DFT results

[r2SCAN+rVV10//rev-vdW-DF2] decomposition of CO* into C* and O* over Ir(111) with a pre-existing adlayer of 7.8 CO/nm², slab area 1.03 × 10⁻¹⁴ cm² per cell (remark: not checked against measurements; the layer rearranges into a higher form than its reference, and a lower one may exist): ΔE_rxn (species adsorbed separately) = 1.36 eV
[r2SCAN molecular dynamics] free monolayer of h-BN, one impact of a neutral 25 eV F atom, incident along the normal, on a line that passes 0.71 Å from B at the top and 0.73 Å from N at the top, slab at 0 K, depths below the host's highest atom, negative above it (remark: one trajectory, not a mean): slab KE at t = 49.5 fs = 7.98 eV, slab KE at t = 76.5 fs = 12.55 eV, slab KE at t = 134.2 fs = 10.44 eV, slab KE at t = 226.3 fs = 9.51 eV, slab KE at t = 303.9 fs = 11.91 eV, slab KE at t = 416.8 fs = 7.43 eV
[DFT (r2SCAN)] amorphous In-Ga-Zn-O (In:Ga:Zn = 1:3:2), nearest metal to an H on metal at interstitial H (charge -1) (remark: such values missed their lab check, which had only other elements; a learned potential made the glass; some sites include a lasting rearrangement of the glass; most sites probably have a lower form): mean absolute ¹¹⁵In NQCC (C_Q) for 5 sites occupied by In = 242 MHz, min abs(C_Q) for ¹¹⁵In over 5 sites where that atom is In = 79 MHz, ¹¹⁵In nuclear quadrupole coupling constant C_Q (absolute value, maximum over 5 indium sites) = 380 MHz, 1σ width of the distribution of indium-115 quadrupolar coupling (C_Q) magnitudes over 5 In sites = 117 MHz
[DFT (r2SCAN)] Zn diffusion along the (10-12)[1-210] symmetric tilt grain boundary in hcp Ru (remark: this method missed its lab check; may depend on the cell's width): Em(Zn_i) along [1-210], interstitial or interstitialcy = 0.69 eV, Em(Zn_i) along [10-1-1], interstitial or interstitialcy = 1.51 eV
[r2SCAN+rVV10] CoCp2 adsorbed on bare Cu2O(111), 0.81 intact molecules per nm² (remark: partly dissociated, with a bond stretched by over 18%; a dense layer's value rather than a lone molecule's; the surface is metastable, as it has a lower form): net Bader charge of the adsorbate = 0.13 e, adsorption-induced vacuum level shift = -1.02 eV, magnitude of the net Hirshfeld spin moment on the adsorbate = 0.95 μB
[RPBE on rescaled r2SCAN geometries] tetragonal NbAl3 (I4/mmm), helium diffusing interstitially (remark: not checked against measurements; one hop wasn't confirmed by a DFT saddle, so a barrier may be higher): 3D migration energy barrier Em without zero-point correction = 1.23 eV, activation energy for three-dimensional migration including r2SCAN zero-point energy = 1.22 eV
[DFT (r2SCAN)] bulk AlP (F-43m) in which C substitutes for 6.25% of the P (N_C = 1.5×10²¹ cm⁻³), neutral dopants in a periodic supercell, undoped r2SCAN lattice parameters (remark: the same calculation in HSE06 missed its lab check): rigid-band optical mass change on switching on spin-orbit coupling (undoped host at the same hole concentration) = 3 %
[PBEsol ΔSCF on r2SCAN+rVV10 geometries] bare Ge(100), with buckled dimers (p(2×2)), surface Ge atom (bonded to 3 Ge, and to C of the adsorbate; 0.5 Å below the adsorbate-free surface's top heavy atom) beside the adsorbed product of the step MgCp2 → Mg(C5H5)* + C5H5*, coverage 0.78 per nm² (remark: its lab check passed, but had no case like this; a 3p hole stands in for the 3d one; the product may have lower forms): Ge 3d5/2 core-level binding energy (CLBE, from the surface's pre-adsorption vacuum level, aligned to one measured peak) = 34.14 eV, Ge 3d5/2 relative binding energy (substrate line set to zero) = 0.32 eV
[DFT (r2SCAN)] alpha-Al2O3, (C_Al + Si_Al) complex, charge +1, C3 symmetry, atom: the defect's Si, with 6 O as neighbours: on-site IFC along the stiffest principal axis (rest of the lattice fixed) = 29.2 eV/Å², second-largest eigenvalue of the single-atom Hessian (all other atoms frozen) = 29.1 eV/Å², on-site force constant along the softest direction (all other atoms fixed) = 23.0 eV/Å²
[RPBE on r2SCAN geometries] hexagonal ZrB2 (P6/mmm), zinc diffusing interstitially (remark: not checked against measurements): migration energy along [001] = 3.42 eV, upper bound on the migration barrier for three-dimensional diffusion = 3.52 eV, ΔE (true interstitial − most stable form, on a host atom's site) = 3.28 eV, interstitial migration energy Em along a path that never takes a substitutional site = 0.24 eV
[rev-vdW-DF2] sublimation 1/2 Al2(hmds)2(Me)2(NH2)2(s) → AlC7H23N2Si2(g), hypothetical molecular crystal, P21/c, primitive cell containing 2 f.u., structure prototype: the Ga analog (remark: this method missed its lab check on differences between like compounds; probably too high, as the crystal has no thermal expansion or disorder; a very soft mode may overstate the entropy and pressure): Δ_subS at 298 K and 1 bar = 265 J/(mol K)
[r2SCAN+rVV10] perovskite SrZrO3 with 1 Ge for Zr in 8 formula units, stress-free, space group P-1, pseudocubic axes a ≤ b ≤ c (remark: not checked against measurements): cell parameter a = 4.062 Å, b lattice parameter = 4.064 Å, lattice constant c = 4.067 Å, cell volume divided by the number of formula units = 67.14 Å3, avg. ∠M–X–M (X = anion linking MX₆ octahedra) = 159.1 °, maximum angular distortion of the unit cell from 90° = 0.1 °